Relaxed structures from a DFT study of a Si dangling bond (backed by three O) near the interface of SiO2 on Si(110)

They can include metastable forms and reference structures, such as a clean host or a free molecule. Learned potentials proposed many of the starting structures, and made any amorphous part.

A reaction's end (ClH6O73Si152, net moment 1 μB), relaxed in r2SCAN:
232
Lattice="10.8886 0 0 0 11.5491 0 -0.1241 0.8352 31.0585" pbc="T T T"
Si 1.518 4.105 0.549
Si 1.516 0.327 0.637
Si 7.962 6.117 0.647
Si 7.942 2.174 0.675
Si 2.871 6.036 0.727
Si 1.464 7.903 0.666
Si 2.74 9.88 0.715
Si 6.634 0.229 0.848
Si 2.91 2.217 0.792
Si 8.066 9.939 0.811
Si 6.69 4.154 0.861
Si 6.67 8.055 0.859
Si 0.025 4.126 2.443
Si 0.017 0.302 2.506
Si 9.511 2.206 2.468
Si 9.522 6.056 2.455
Si 0.004 7.969 2.541
Si 9.542 9.913 2.624
Si 4.076 6.05 2.734
Si 3.995 9.897 2.709
Si 5.348 0.261 2.775
Si 4.06 2.223 2.807
Si 5.412 4.134 2.793
Si 5.38 8.008 2.786
Si 1.295 0.289 4.517
Si 8.186 2.201 4.471
Si 1.287 4.136 4.48
Si 8.192 6.053 4.462
Si 1.297 7.973 4.531
Si 6.819 0.277 4.586
Si 2.636 2.215 4.628
Si 6.842 4.13 4.609
Si 2.651 6.052 4.578
Si 6.831 7.979 4.604
Si 2.635 9.905 4.591
Si 8.184 9.906 4.562
Si 9.5 2.2 6.433
Si 10.848 4.131 6.43
Si 9.497 6.057 6.432
Si 5.423 0.28 6.484
Si 10.855 0.28 6.463
Si 4.057 2.209 6.501
Si 5.432 4.129 6.495
Si 4.058 6.049 6.473
Si 5.425 7.975 6.495
Si 10.855 7.974 6.473
Si 4.055 9.902 6.478
Si 9.507 9.903 6.496
Si 1.344 0.276 8.382
Si 6.77 0.276 8.408
Si 2.699 2.204 8.413
Si 8.131 2.201 8.36
Si 1.335 4.127 8.357
Si 6.774 4.127 8.416
Si 2.702 6.049 8.394
Si 8.129 6.055 8.361
Si 1.344 7.973 8.39
Si 6.768 7.976 8.424
Si 2.704 9.899 8.41
Si 8.129 9.9 8.404
Si 4.051 2.2 10.335
Si 9.5 2.196 10.277
Si -0.034 4.128 10.277
Si 5.413 4.125 10.335
Si 4.055 6.05 10.32
Si 9.498 6.054 10.279
Si -0.021 7.973 10.316
Si 4.053 9.896 10.346
Si 9.505 9.895 10.312
Si -0.027 11.821 10.303
Si 5.41 11.822 10.328
Si 5.415 7.976 10.352
Si 2.672 2.196 12.239
Si 8.136 2.192 12.198
Si 1.323 4.13 12.205
Si 6.783 4.124 12.244
Si 2.69 6.051 12.231
Si 8.141 6.053 12.206
Si 8.153 9.894 12.236
Si 1.323 11.813 12.239
Si 6.783 11.808 12.235
Si 1.328 7.974 12.258
Si 6.781 7.982 12.276
Si 2.69 9.897 12.274
Si 4.063 2.179 14.13
Si 9.512 2.186 14.099
Si -0.036 4.119 14.124
Si 4.077 6.064 14.133
Si 9.492 6.056 14.125
Si 5.41 11.816 14.147
Si 5.404 4.109 14.155
Si -0.028 7.972 14.194
Si 5.408 7.991 14.206
Si 4.03 9.899 14.224
Si 9.492 9.887 14.172
Si -0.029 11.811 14.168
Si 1.453 4.099 15.948
Si 8.193 2.19 16.023
Si 8.057 6.048 15.986
Si 2.71 6.058 16.027
Si 2.766 2.159 16.073
Si 6.772 4.088 16.064
Si 8.067 9.899 16.052
Si 1.321 11.842 16.108
Si 6.767 11.845 16.062
Si 1.298 7.961 16.156
Si 6.692 7.984 16.188
Si 2.666 9.892 16.182
Si 0.153 4.182 17.834
Si 9.487 5.932 17.8
Si 9.619 2.316 17.916
Si 9.414 9.953 17.946
Si 4.109 2.176 18.023
Si 5.445 4.105 18.024
Si 4.018 5.979 17.967
Si 10.674 7.952 17.999
Si -0.057 11.812 18.035
Si 5.444 11.788 18.011
Si 5.277 7.93 18.156
Si 3.976 9.964 18.177
O 8.571 2.749 19.118
O 8.586 5.507 19.125
H 3.2 2.182 19.208
O 0.974 4.327 19.272
O 3.065 5.948 19.308
O 8.54 10.083 19.345
O 6.427 11.699 19.331
O 6.362 4.133 19.405
O 0.838 11.591 19.405
O 6.103 7.652 19.576
O 3.103 10.264 19.561
Si 7.952 4.13 19.706
Si 1.876 5.315 20.19
Si 7.439 10.841 20.249
Si 0.255 7.899 20.287
Si 1.735 10.64 20.363
O 1.007 6.541 20.787
O 1.021 9.248 20.775
H 9.813 7.916 20.924
Si 6.122 8.168 21.103
O 6.674 9.688 21.089
O 8.313 4.101 21.255
O 8.105 11.89 21.282
O 2.476 4.466 21.411
O 4.638 8.206 21.766
O 1.9 11.432 21.755
O 6.988 7.184 22.077
O 4.935 3.944 22.297
O 3.083 2.064 22.366
Si 3.34 3.659 22.481
Si 8.731 4.581 22.719
Si 7.708 0.818 22.78
O 6.606 1.993 22.781
O 9.195 6.139 22.796
Si 2.066 0.956 22.953
Si 6.068 3.407 23.34
O 9.962 3.702 23.253
Si 8.104 7.243 23.272
Si 4.452 8.317 23.372
O 8.434 8.836 23.431
O 0.701 1.67 23.45
O 7.041 11.113 23.51
O 9.034 1.255 23.568
O 7.351 4.37 23.563
O 3.217 9.271 23.734
Si 10.202 2.279 23.987
O 2.905 4.058 23.998
O 4.112 6.845 23.973
O 5.825 8.897 24.028
H 0.381 9.558 24.001
Si 7.238 9.681 24.171
O 2.657 11.731 24.248
O 5.304 3.307 24.773
O 7.81 6.829 24.829
O 0.826 9.854 24.797
Si 2.405 10.214 24.772
Si 3.853 3.804 25.295
Si 3.569 6.67 25.495
O 10.115 2.531 25.591
O 1.972 6.947 25.569
O 7.607 9.883 25.736
O 10.258 7.159 25.921
Cl 6.404 1.029 26.115
O 9.054 4.884 26.132
O 3.959 5.216 26.07
Si 8.79 6.479 26.08
O 3.201 2.712 26.267
O 2.924 9.99 26.294
H 3.972 12.059 26.337
O 4.339 7.77 26.372
Si 0.798 7.071 26.673
Si 9.489 3.459 26.765
Si 6.773 10.736 26.83
Si 4.051 9.169 27.113
O 5.389 10.03 27.136
O 8.099 7.06 27.42
O 8.188 2.83 27.491
O 1.394 1.332 27.604
O 1.046 8.341 27.629
Si 2.667 2.313 27.728
O 0.91 5.812 27.667
O 10.537 3.622 27.987
O 7.539 10.847 28.231
O 9.898 12.03 28.374
O 2.219 3.672 28.498
O 9.736 9.422 28.519
O 3.777 1.55 28.627
Si 0.841 4.514 28.599
O 3.765 8.783 28.663
Si 7.503 3.388 28.841
O 7.459 4.985 28.78
Si 7.423 6.582 28.802
Si 0.419 9.184 28.836
Si 0.575 12.133 28.771
O 5.968 2.912 28.925
O 5.894 7.118 28.883
O 1.158 10.627 28.927
Si 8.983 10.799 28.905
Si 4.827 2.105 29.718
Si 4.738 7.947 29.664
O 8.292 7.065 30.097
O 0.694 1.339 30.2
O 8.35 2.924 30.154
O 0.589 4.904 30.151
O 0.553 8.488 30.287
O 3.791 6.934 30.498
O 8.866 10.882 30.508
O 5.538 0.919 30.558
O 5.49 8.99 30.645
H 3.562 10.732 30.635
O 4.013 3.06 30.738
H 5.608 5.027 30.789

A reaction's end (ClH6O73Si152, net moment 1 μB), relaxed in r2SCAN:
232
Lattice="10.8886 0 0 0 11.5491 0 -0.1241 0.8352 31.0585" pbc="T T T"
Si 1.511 0.287 0.641
Si 1.498 4.066 0.57
Si 7.93 2.129 0.721
Si 2.846 5.997 0.738
Si 7.952 6.07 0.658
Si 1.444 7.867 0.663
Si 2.729 9.837 0.721
Si 6.618 0.182 0.846
Si 2.892 2.18 0.802
Si 8.058 9.895 0.821
Si 6.678 4.11 0.878
Si 6.662 8.01 0.864
Si 0.007 0.255 2.505
Si 9.508 2.162 2.487
Si 0.011 4.086 2.457
Si 9.51 6.016 2.46
Si -0.009 7.928 2.54
Si 9.527 9.872 2.632
Si 4.054 6.012 2.738
Si 3.981 9.853 2.713
Si 5.335 0.216 2.774
Si 4.048 2.178 2.807
Si 5.387 4.093 2.801
Si 5.368 7.965 2.787
Si 1.288 0.252 4.515
Si 8.17 2.165 4.479
Si 1.282 4.101 4.485
Si 8.177 6.019 4.466
Si 1.287 7.938 4.529
Si 6.81 0.241 4.584
Si 2.625 2.177 4.63
Si 6.832 4.097 4.608
Si 2.638 6.017 4.589
Si 6.82 7.945 4.606
Si 2.623 9.867 4.596
Si 8.17 9.87 4.568
Si 9.496 2.178 6.433
Si 10.844 4.106 6.433
Si 9.492 6.033 6.429
Si 5.418 0.257 6.486
Si 10.85 0.254 6.462
Si 4.055 2.189 6.498
Si 5.427 4.108 6.498
Si 4.055 6.031 6.475
Si 10.849 7.948 6.472
Si 5.421 7.953 6.501
Si 4.051 9.882 6.478
Si 9.502 9.88 6.496
Si 1.347 0.267 8.375
Si 6.774 0.268 8.402
Si 2.697 2.193 8.41
Si 8.129 2.189 8.36
Si 1.339 4.119 8.35
Si 6.779 4.118 8.409
Si 2.7 6.038 8.394
Si 8.128 6.043 8.359
Si 1.348 7.965 8.383
Si 6.774 7.97 8.421
Si 2.703 9.888 8.409
Si 8.13 9.89 8.406
Si 4.06 2.201 10.324
Si 9.51 2.198 10.268
Si -0.026 4.127 10.271
Si 5.419 4.124 10.327
Si 4.065 6.052 10.311
Si 9.507 6.057 10.27
Si -0.013 7.974 10.31
Si 5.423 7.975 10.348
Si 4.063 9.898 10.336
Si 9.517 9.898 10.304
Si -0.017 11.822 10.299
Si 5.418 11.822 10.322
Si 2.685 2.207 12.229
Si 8.147 2.201 12.188
Si 1.338 4.143 12.192
Si 6.797 4.136 12.229
Si 2.703 6.061 12.223
Si 8.151 6.062 12.196
Si 1.343 7.986 12.244
Si 8.165 9.904 12.226
Si 1.339 11.826 12.229
Si 6.797 11.82 12.223
Si 6.795 7.995 12.265
Si 2.702 9.906 12.264
Si 4.081 2.198 14.118
Si 9.529 2.205 14.085
Si -0.021 4.137 14.111
Si 5.421 4.128 14.142
Si 4.096 6.084 14.119
Si 9.509 6.074 14.111
Si 5.428 11.835 14.138
Si -0.014 7.99 14.179
Si 5.426 8.011 14.198
Si 4.048 9.92 14.212
Si 9.509 9.907 14.159
Si -0.013 11.83 14.16
Si 1.47 4.121 15.934
Si 8.213 2.211 16.012
Si 6.793 4.111 16.048
Si 2.726 6.079 16.012
Si 8.077 6.07 15.976
Si 8.087 9.923 16.04
Si 2.782 2.18 16.06
Si 1.316 7.983 16.138
Si 1.336 11.864 16.101
Si 6.785 11.868 16.053
Si 6.714 8.008 16.179
Si 2.681 9.914 16.165
Si 0.172 4.2 17.82
Si 9.506 5.951 17.789
Si 9.639 2.335 17.901
Si 4.034 5.998 17.948
Si 9.432 9.973 17.934
Si 4.126 2.2 18.007
Si 5.463 4.127 18.001
Si 10.692 7.973 17.98
Si -0.037 11.833 18.033
Si 5.454 11.808 17.996
Si 5.283 7.955 18.134
Si 3.985 9.987 18.156
O 8.595 2.764 19.117
O 8.614 5.526 19.13
H 3.224 2.211 19.201
O 0.99 4.345 19.268
O 3.094 5.963 19.307
O 8.545 10.087 19.336
O 6.424 11.709 19.336
O 6.378 4.154 19.392
O 0.849 11.622 19.42
O 6.082 7.676 19.581
O 3.116 10.278 19.555
Si 7.967 4.146 19.681
Si 1.891 5.341 20.171
Si 7.443 10.843 20.229
Si 0.266 7.918 20.263
Si 1.749 10.651 20.351
O 1.023 6.565 20.778
O 1.027 9.266 20.773
H 9.827 7.929 20.913
Si 6.11 8.192 21.098
O 6.69 9.702 21.106
O 8.307 4.108 21.247
O 8.112 11.888 21.279
O 2.48 4.502 21.416
O 4.636 8.249 21.794
O 1.924 11.421 21.768
O 6.968 7.198 22.08
O 3.086 2.083 22.335
O 4.942 3.966 22.303
Si 3.344 3.677 22.46
Si 8.738 4.589 22.696
Si 7.703 0.823 22.758
O 6.597 1.992 22.779
O 9.19 6.148 22.801
Si 2.094 0.964 22.937
O 9.98 3.717 23.242
Si 6.077 3.416 23.327
Si 8.091 7.25 23.255
Si 4.452 8.334 23.396
O 8.433 8.839 23.439
O 0.715 1.662 23.453
O 7.044 11.136 23.533
O 9.024 1.272 23.562
O 7.376 4.355 23.57
O 3.23 9.291 23.801
Si 10.212 2.281 23.94
O 2.913 4.037 23.995
O 4.1 6.853 23.977
O 5.825 8.909 24.069
H 0.435 9.611 24.079
Si 7.24 9.691 24.164
O 2.715 11.785 24.252
O 5.332 3.315 24.777
O 7.773 6.828 24.814
Si 2.454 10.284 24.816
O 0.873 9.933 24.871
Si 3.862 3.782 25.286
Si 3.525 6.647 25.482
O 1.92 6.875 25.546
O 10.091 2.532 25.568
O 7.631 9.913 25.732
O 10.218 7.141 25.904
O 8.98 4.878 26.145
O 3.939 5.197 26.065
Si 8.741 6.496 26.068
Cl 6.224 0.976 26.153
O 3.254 2.647 26.245
O 3.01 10.119 26.338
O 4.239 7.768 26.376
Si 9.523 3.49 26.716
Si 0.76 7.035 26.657
Si 6.776 10.665 26.863
H 7.552 2.123 26.963
Si 4.029 9.159 27.148
O 5.44 9.914 27.197
O 8.055 7.073 27.409
O 8.136 2.768 27.465
O 1.379 1.306 27.558
O 0.804 5.764 27.645
O 1.04 8.304 27.602
Si 2.654 2.285 27.691
O 10.436 3.597 28.022
O 7.565 10.913 28.22
O 2.164 3.65 28.42
O 9.904 12.026 28.374
O 9.733 9.412 28.488
O 3.763 1.513 28.585
Si 0.794 4.485 28.608
O 7.468 4.957 28.662
O 3.735 8.757 28.686
Si 7.389 6.569 28.791
Si 0.417 9.154 28.817
Si 0.592 12.106 28.754
O 5.933 2.871 28.881
Si 7.432 3.403 28.93
O 5.85 7.058 28.866
O 1.161 10.595 28.877
Si 9.002 10.788 28.919
Si 4.784 2.059 29.712
Si 4.712 7.903 29.679
O 8.265 6.997 30.084
O 0.729 1.314 30.172
O 8.334 2.908 30.152
O 0.569 4.855 30.153
O 0.544 8.462 30.262
O 5.535 0.893 30.528
O 3.772 6.884 30.501
O 8.869 10.847 30.51
O 5.5 8.942 30.625
H 3.546 10.692 30.634
O 3.969 3.03 30.699
H 5.641 4.956 30.761

A reaction's end (ClH6O73Si152, net moment 1 μB), relaxed in r2SCAN under constraints:
232
Lattice="10.8886 0 0 0 11.5491 0 -0.1241 0.8352 31.0585" pbc="T T T"
Si 1.503 0.291 0.649
Si 1.514 4.073 0.565
Si 7.932 2.148 0.691
Si 7.952 6.081 0.654
Si 1.48 7.871 0.695
Si 2.741 9.854 0.741
Si 6.632 0.192 0.82
Si 2.895 2.178 0.796
Si 2.866 6 0.762
Si 6.673 4.123 0.871
Si 6.67 8.021 0.894
Si 8.068 9.897 0.854
Si 0.018 4.093 2.449
Si 0.006 0.27 2.513
Si 9.503 2.175 2.475
Si 9.515 6.022 2.455
Si -0.01 7.939 2.542
Si 3.994 9.867 2.726
Si 9.533 9.886 2.66
Si 5.355 0.223 2.762
Si 4.055 2.18 2.802
Si 5.402 4.092 2.806
Si 4.074 6.009 2.754
Si 5.37 7.971 2.808
Si 1.291 0.262 4.52
Si 8.179 2.171 4.478
Si 1.285 4.105 4.482
Si 8.182 6.024 4.466
Si 1.291 7.944 4.528
Si 6.815 0.251 4.584
Si 2.633 2.183 4.628
Si 6.841 4.1 4.615
Si 2.64 6.022 4.591
Si 6.827 7.95 4.619
Si 2.625 9.877 4.601
Si 8.172 9.878 4.586
Si 9.499 2.183 6.435
Si 10.848 4.109 6.431
Si 9.496 6.037 6.43
Si 5.419 0.263 6.485
Si 10.853 0.26 6.468
Si 4.056 2.196 6.5
Si 5.429 4.113 6.5
Si 4.055 6.036 6.478
Si 5.421 7.957 6.508
Si 10.853 7.953 6.473
Si 4.052 9.888 6.483
Si 9.506 9.886 6.508
Si 1.349 0.271 8.38
Si 6.774 0.272 8.403
Si 2.697 2.198 8.412
Si 8.128 2.193 8.358
Si 1.339 4.123 8.351
Si 6.779 4.123 8.412
Si 2.699 6.042 8.396
Si 8.128 6.047 8.359
Si 1.348 7.97 8.386
Si 6.774 7.973 8.426
Si 2.703 9.893 8.413
Si 8.129 9.895 8.413
Si -0.02 0.276 10.301
Si 5.415 0.276 10.324
Si 4.057 2.205 10.326
Si 9.507 2.201 10.267
Si -0.03 4.13 10.271
Si 5.417 4.128 10.329
Si 4.062 6.056 10.313
Si 9.505 6.061 10.271
Si -0.016 7.978 10.311
Si 4.061 9.901 10.34
Si 9.514 9.902 10.31
Si 5.42 7.979 10.351
Si 2.68 2.21 12.23
Si 8.141 2.204 12.185
Si 1.333 4.145 12.192
Si 6.793 4.139 12.231
Si 2.697 6.064 12.222
Si 8.146 6.065 12.197
Si 1.337 7.989 12.246
Si 8.159 9.907 12.232
Si 1.335 11.829 12.231
Si 6.792 11.823 12.227
Si 6.791 7.997 12.268
Si 2.697 9.909 12.266
Si 4.074 2.2 14.12
Si 9.522 2.207 14.08
Si -0.028 4.139 14.109
Si 5.414 4.131 14.143
Si 4.089 6.087 14.118
Si 9.501 6.077 14.113
Si 5.42 11.838 14.143
Si -0.022 7.993 14.18
Si 5.418 8.014 14.197
Si 4.04 9.922 14.214
Si 9.502 9.911 14.166
Si -0.02 11.833 14.16
Si 1.462 4.122 15.931
Si 8.204 2.213 16.003
Si 6.783 4.113 16.049
Si 2.716 6.082 16.007
Si 8.066 6.073 15.977
Si 8.078 9.927 16.047
Si 2.775 2.181 16.062
Si 1.305 7.986 16.14
Si 1.328 11.866 16.101
Si 6.776 11.871 16.06
Si 6.706 8.013 16.178
Si 2.67 9.916 16.166
Si 0.16 4.203 17.813
Si 9.493 5.951 17.791
Si 9.631 2.333 17.889
Si 4.023 6.004 17.942
Si 9.417 9.978 17.945
Si 4.116 2.203 18.012
Si 5.451 4.131 18.003
Si 10.676 7.975 17.981
Si -0.046 11.835 18.032
Si 5.445 11.811 18.006
Si 5.271 7.961 18.126
Si 3.972 9.991 18.158
O 8.569 2.753 19.092
O 8.607 5.517 19.133
H 3.211 2.216 19.203
O 0.978 4.351 19.259
O 3.072 5.984 19.293
O 6.367 4.158 19.394
O 8.537 10.102 19.352
O 0.84 11.627 19.42
O 6.403 11.7 19.355
O 6.071 7.683 19.574
O 3.104 10.28 19.56
Si 7.957 4.134 19.674
Si 1.877 5.351 20.16
Si 7.428 10.844 20.25
Si 0.252 7.921 20.26
Si 1.735 10.654 20.353
O 1.008 6.568 20.776
O 1.014 9.268 20.773
H 9.812 7.934 20.908
Si 6.104 8.181 21.094
O 6.685 9.691 21.126
O 8.313 4.067 21.234
O 8.079 11.884 21.313
O 2.479 4.511 21.394
O 4.636 8.24 21.805
O 1.904 11.418 21.774
O 6.959 7.169 22.063
O 3.066 2.087 22.306
O 4.935 3.955 22.274
Si 3.335 3.678 22.438
Si 8.742 4.566 22.678
Si 7.695 0.829 22.797
O 6.573 1.982 22.816
O 9.2 6.126 22.758
Si 2.083 0.974 22.931
O 9.985 3.714 23.24
Si 8.105 7.221 23.215
Si 6.063 3.428 23.323
Si 4.466 8.326 23.407
O 8.455 8.816 23.358
O 0.712 1.661 23.475
O 7.372 4.359 23.545
O 9.027 1.281 23.57
O 7.076 11.127 23.599
O 3.268 9.304 23.828
Si 10.211 2.29 23.967
O 2.884 4.041 23.966
O 4.102 6.853 23.995
O 5.856 8.881 24.074
H 0.472 9.612 24.056
Si 7.278 9.648 24.115
O 2.733 11.802 24.238
O 5.3 3.402 24.758
O 7.802 6.836 24.787
Si 2.47 10.311 24.81
O 0.893 9.942 24.853
Si 3.818 3.787 25.27
Si 3.461 6.632 25.469
O 1.856 6.863 25.475
O 10.086 2.56 25.581
O 7.766 9.749 25.696
O 10.194 7.203 25.959
Cl 6.352 1.221 26.109
O 3.852 5.191 26.072
Si 8.732 6.511 26.073
O 3.218 2.634 26.215
O 8.997 4.91 26.169
O 3.011 10.167 26.344
O 4.124 7.741 26.418
Si 0.76 7.044 26.648
Si 9.485 3.489 26.749
H 7.347 2.028 26.823
Si 6.941 10.195 26.954
Si 3.975 9.155 27.143
O 5.448 9.834 27.05
O 7.989 7.118 27.385
O 8.135 2.798 27.466
O 1.364 1.312 27.572
O 0.823 5.785 27.643
O 1.14 8.309 27.578
Si 2.65 2.286 27.679
O 10.46 3.61 28.018
O 7.602 10.617 28.303
O 2.18 3.658 28.41
O 9.896 11.944 28.389
O 9.826 9.327 28.525
O 3.77 1.521 28.566
Si 0.809 4.494 28.597
O 7.44 4.987 28.673
O 3.769 8.855 28.71
Si 7.366 6.587 28.79
Si 0.526 9.127 28.822
Si 0.59 12.095 28.761
O 5.937 2.903 28.894
Si 7.453 3.411 28.879
O 5.837 7.119 28.861
O 1.205 10.597 28.88
Si 9.077 10.678 28.983
Si 4.797 2.067 29.693
Si 4.713 7.953 29.7
O 8.338 2.944 30.137
O 0.598 4.876 30.144
O 8.248 7.037 30.074
O 0.703 1.295 30.183
O 0.665 8.429 30.257
O 5.551 0.891 30.503
O 3.759 6.933 30.498
O 8.923 10.778 30.561
O 3.969 3.013 30.697
O 5.511 8.974 30.652
H 3.555 10.713 30.652
H 5.615 4.985 30.772

A reaction's end (ClH6O73Si152, net moment 1 μB), relaxed in r2SCAN:
232
Lattice="10.8886 0 0 0 11.5491 0 -0.1241 0.8352 31.0585" pbc="T T T"
Si 1.533 0.31 0.649
Si 1.504 4.069 0.555
Si 7.953 6.086 0.636
Si 1.448 7.883 0.636
Si 7.934 2.143 0.65
Si 2.843 6.007 0.731
Si 2.738 9.853 0.71
Si 6.619 0.204 0.834
Si 2.917 2.2 0.802
Si 6.684 4.123 0.849
Si 8.054 9.917 0.801
Si 6.665 8.024 0.854
Si 0.013 4.1 2.442
Si 9.515 6.033 2.443
Si 0.01 0.28 2.499
Si 9.5 2.181 2.453
Si -0.005 7.949 2.52
Si 9.532 9.893 2.615
Si 4.064 6.031 2.731
Si 3.991 9.874 2.704
Si 5.345 0.238 2.768
Si 4.068 2.205 2.81
Si 5.41 4.119 2.786
Si 5.375 7.985 2.782
Si 1.29 0.271 4.51
Si 8.179 2.183 4.46
Si 1.281 4.116 4.476
Si 8.189 6.036 4.455
Si 1.29 7.955 4.515
Si 6.815 0.257 4.58
Si 2.632 2.197 4.622
Si 6.839 4.115 4.602
Si 2.644 6.034 4.576
Si 6.826 7.96 4.6
Si 2.629 9.886 4.584
Si 8.18 9.887 4.557
Si 9.495 2.186 6.423
Si 10.844 4.117 6.425
Si 9.494 6.043 6.425
Si 5.418 0.266 6.478
Si 10.851 0.267 6.457
Si 4.053 2.195 6.495
Si 5.428 4.115 6.488
Si 4.053 6.035 6.469
Si 5.42 7.961 6.492
Si 10.852 7.961 6.462
Si 4.05 9.888 6.472
Si 9.504 9.889 6.49
Si 1.341 0.266 8.378
Si 6.767 0.265 8.401
Si 2.697 2.194 8.408
Si 8.128 2.191 8.352
Si 1.332 4.116 8.352
Si 6.772 4.117 8.409
Si 2.7 6.039 8.391
Si 8.127 6.045 8.355
Si 1.341 7.963 8.382
Si 6.765 7.966 8.42
Si 2.702 9.889 8.405
Si 8.127 9.889 8.398
Si 4.05 2.193 10.33
Si 9.498 2.189 10.271
Si -0.035 4.121 10.273
Si 5.412 4.118 10.329
Si 4.054 6.043 10.316
Si 9.496 6.048 10.272
Si -0.023 7.966 10.309
Si 5.413 7.969 10.349
Si 4.051 9.89 10.34
Si 9.503 9.888 10.306
Si -0.028 11.814 10.3
Si 5.409 11.815 10.322
Si 2.671 2.192 12.234
Si 8.135 2.188 12.193
Si 1.323 4.127 12.2
Si 6.782 4.12 12.239
Si 2.69 6.048 12.227
Si 8.139 6.05 12.2
Si 8.152 9.89 12.231
Si 1.322 11.81 12.236
Si 6.782 11.804 12.229
Si 1.327 7.971 12.252
Si 6.78 7.979 12.274
Si 2.69 9.894 12.269
Si 4.062 2.177 14.125
Si 9.512 2.186 14.094
Si -0.036 4.118 14.119
Si 4.078 6.064 14.129
Si 9.492 6.056 14.118
Si 5.41 11.815 14.142
Si 5.404 4.107 14.151
Si -0.028 7.971 14.188
Si 5.41 7.991 14.208
Si 4.029 9.898 14.221
Si 9.492 9.886 14.167
Si -0.029 11.811 14.167
Si 1.452 4.1 15.945
Si 8.196 2.192 16.02
Si 8.058 6.049 15.978
Si 2.708 6.06 16.02
Si 8.072 9.902 16.049
Si 2.765 2.16 16.068
Si 6.771 4.09 16.06
Si 1.319 11.844 16.11
Si 6.771 11.847 16.053
Si 1.296 7.962 16.153
Si 6.696 7.987 16.193
Si 2.664 9.894 16.177
Si 0.154 4.184 17.833
Si 9.488 5.936 17.791
Si 9.62 2.319 17.915
Si 9.419 9.956 17.945
Si 4.11 2.179 18.016
Si 5.441 4.111 18.02
Si 4.014 5.986 17.962
Si 10.673 7.952 17.998
Si -0.051 11.817 18.048
Si 5.449 11.794 17.999
Si 5.271 7.938 18.16
Si 3.979 9.974 18.168
O 8.567 2.757 19.111
O 8.576 5.516 19.11
H 3.202 2.18 19.202
O 0.978 4.327 19.27
O 3.054 5.965 19.298
O 8.533 10.078 19.337
O 6.431 11.706 19.32
O 6.358 4.137 19.402
O 0.848 11.608 19.417
O 6.064 7.661 19.598
O 3.12 10.288 19.555
Si 7.949 4.139 19.696
Si 1.871 5.327 20.185
Si 7.439 10.845 20.24
Si 0.251 7.91 20.289
Si 1.751 10.647 20.366
O 1.044 9.248 20.743
O 0.99 6.542 20.782
H 9.811 7.944 20.925
Si 6.104 8.188 21.121
O 6.669 9.704 21.089
O 8.32 4.118 21.243
O 8.111 11.895 21.27
O 2.485 4.494 21.41
O 4.633 8.25 21.812
O 1.932 11.421 21.766
O 6.977 7.202 22.084
O 3.074 2.079 22.318
O 4.941 3.957 22.293
Si 3.345 3.667 22.465
Si 8.741 4.597 22.706
Si 7.708 0.827 22.763
O 6.606 2.001 22.757
O 9.191 6.157 22.794
Si 2.087 0.963 22.944
O 9.981 3.716 23.227
Si 6.079 3.414 23.327
Si 8.1 7.261 23.272
O 0.707 1.656 23.449
Si 4.457 8.338 23.422
O 8.423 8.85 23.443
O 7.038 11.132 23.507
O 9.03 1.276 23.554
O 7.367 4.368 23.555
O 3.247 9.306 23.822
Si 10.21 2.292 23.96
O 2.91 4.029 23.992
O 4.094 6.855 23.985
O 5.833 8.908 24.085
Si 7.243 9.707 24.182
O 2.727 11.808 24.26
O 5.325 3.31 24.764
O 7.784 6.829 24.821
O 0.949 9.879 24.811
Si 2.508 10.309 24.846
Si 3.865 3.777 25.285
H 0.29 10.371 25.316
Si 3.512 6.639 25.487
O 1.909 6.864 25.55
O 10.116 2.542 25.568
O 7.638 9.957 25.738
O 10.212 7.161 25.939
H 9.929 11.419 25.911
Cl 5.996 0.876 26.142
O 9.016 4.875 26.123
O 3.934 5.19 26.062
Si 8.749 6.471 26.076
O 3.253 2.648 26.246
O 4.221 7.75 26.392
O 3.13 10.165 26.35
Si 9.462 3.449 26.744
Si 0.761 7.067 26.666
Si 6.742 10.703 26.863
Si 4.081 9.143 27.17
O 5.546 9.762 27.302
O 8.161 2.782 27.447
O 8.045 7.046 27.413
O 1.391 1.333 27.575
O 1.04 8.386 27.559
Si 2.666 2.315 27.7
O 0.85 5.86 27.728
O 10.508 3.626 27.968
O 7.572 10.99 28.2
O 2.203 3.691 28.426
O 9.924 12.072 28.405
O 9.739 9.466 28.477
O 3.748 1.531 28.617
Si 0.814 4.511 28.589
O 3.715 8.742 28.702
Si 7.484 3.344 28.807
O 7.456 4.943 28.751
Si 7.388 6.541 28.793
Si 0.421 9.197 28.8
Si 0.606 12.148 28.775
O 5.945 2.882 28.9
O 5.852 7.052 28.893
O 1.172 10.633 28.908
Si 8.992 10.841 28.9
Si 4.806 2.083 29.703
Si 4.713 7.901 29.678
O 8.328 2.879 30.123
O 8.266 7.03 30.081
O 0.749 1.353 30.196
O 0.579 4.841 30.157
O 0.551 8.482 30.242
O 5.515 0.899 30.548
O 3.778 6.883 30.517
O 8.864 10.864 30.503
O 5.481 8.947 30.643
H 3.56 10.712 30.631
O 3.994 3.046 30.719
H 5.602 4.997 30.777
